Computed values

ωB97M-V//ωB97X-D3(BJ) run on fragmentation of gaseous In(OH)2 into In(OH) and OH⁻ upon electron capture (remark: not checked against measurements) finished: thermodynamic energy threshold E_thr at 0 K = 0.01 eV